Simulation summary

Task: estimate the DFT-r2SCAN result for an In atom (bonded to 6 O; 3.94 Å from the defect) at an O vacancy (charge 0; the missing O was bonded to 3 In; nearest metals In at 1.8 Å, In at 1.9 Å, In at 2.3 Å, Ga at 3.2 Å and Zn at 3.6 Å) in a-InGaZnO4 (low density, 4.75 g/cc) (remark: not checked against measurements; a learned potential made the glass; with the core hole its sign may differ).
Answer: initial-state In 1s binding-energy shift (relative to its element's mean in the defect-free film) -0.26 eV and initial-state In 1s binding-energy shift (relative to the same atom without the defect) 0.03 eV